First-principles data

reactant complex of the gas-phase oxidative addition Ir(MeCp) + SiH2Cl2 → Ir(SiH2Cl)(MeCp)Cl, on the triplet surface by PW6B95-D3(BJ)//ωB97X-D3(BJ) (remark: not checked against measurements; strong spin-orbit coupling is left out) => H(298 K) − ΣH(free reactants, 298 K) -15.8 kJ/mol
intermediate in the gas-phase formation of CoH(SiHCl2)(CO)3 from Co(CO)3 and SiH2Cl2 via oxidative addition, doublet, with both the old and the new bonds, off the path by ωB97M-V//ωB97X-D3(BJ) (remark: not checked against measurements) => H(298 K) − ΣH(free reactants, 298 K) -40.1 kJ/mol
reactant complex of the gas-phase reaction Hf(CH3O)3Cp + SiF(OH)(OSiH3)2 → Hf(OSiF(OSiH3)2)(CH3O)3 + CpH, singlet; second reactant: a molecular model of a silanol beside a fluoride; surface modeled: silica by r²SCAN-D4//ωB97X-D3(BJ) (remark: not checked against measurements) => H(298 K) − ΣH(free reactants, 298 K) -62.9 kJ/mol
pre-reaction complex of the gas-phase protolysis MoOCl3 + CH3OH → MoO(CH3O)Cl2 + HCl, S = 1/2 by r²SCAN-D4//ωB97X-D3(BJ) (remark: not checked against measurements) => H(298 K) − ΣH(free reactants, 298 K) -95.2 kJ/mol
reactant complex of the gas-phase reaction Ru(dmbd)(CO)2 + Si(OH)(NH2)3 → RuH(OSi(NH2)3)(dmbd)(CO)2, singlet; second reactant: a molecular model of a silanol on nitride; surface modeled: silicon nitride; dmbd: 2,3-dimethylbutadiene by ωB97M-V//ωB97X-D3(BJ) (remark: not checked against measurements) => H(298 K) − ΣH(free reactants, 298 K) -114.9 kJ/mol
reactant complex of the gas-phase ligand exchange Rh(C2H4)2Cp + AlCl3 → Rh(C2H4)2Cl + AlCpCl2, total electron spin 0 by PW6B95-D3(BJ)//ωB97X-D3(BJ) (remark: not checked against measurements) => H(298 K) − ΣH(free reactants, 298 K) -119.9 kJ/mol
reactant adduct in the vapor-phase ligand-exchange step WF6 + AlH3 → WHF5 + AlH2F, total electron spin 0 by PBE0-D3(BJ)//ωB97X-D3(BJ) (remark: not checked against measurements) => H(298 K) − ΣH(free reactants, 298 K) -16.9 kJ/mol
an intermediate of the gas-phase ligand exchange BBr3 + AlH3 → BHBr2 + AlH2Br, singlet, with both the old and the new bonds by ωB97M-V//ωB97X-D3(BJ) (remark: not checked against measurements) => H(298 K) − ΣH(free reactants, 298 K) -111.5 kJ/mol
the reactant complex of the gas-phase protolysis MoOCl4 + CH3OH → MoO(CH3O)Cl3 + HCl, singlet by ωB97M-V//ωB97X-D3(BJ) (remark: not checked against measurements) => H(298 K) − ΣH(free reactants, 298 K) -67.8 kJ/mol
product complex of the gas-phase reaction Si(CH3)2(N(CH3)2)2 + HOSiH2OSiH2OH → Si(CH3)2(N(CH3)2)(OSiH2OSiH2OH) + HN(CH3)2, singlet; path: proton relay through the neighboring OH; second reactant: a molecular model of a pair of neighbouring silanols; surface modeled: silica by r²SCAN-D4//ωB97X-D3(BJ) (remark: not checked against measurements) => H(298 K) − ΣH(free reactants, 298 K) -126.3 kJ/mol
reactant complex of the gas-phase ligand exchange Ru(CH3)Cp(CO)2 + AlH3 → RuHCp(CO)2 + AlH2(CH3), total electron spin 0 by PBE0-D3(BJ)//ωB97X-D3(BJ) (remark: not checked against measurements) => H(298 K) − ΣH(free reactants, 298 K) -28.9 kJ/mol
MoOF4···SiH(OSiH3)3 precursor complex for gas-phase conversion to MoO(Si(OSiH3)3)F3 and HF, singlet; second reactant: a molecular model of a hydride; surface modeled: silica by PBE0-D3(BJ)//ωB97X-D3(BJ) (remark: not checked against measurements) => H(298 K) − ΣH(free reactants, 298 K) -50.6 kJ/mol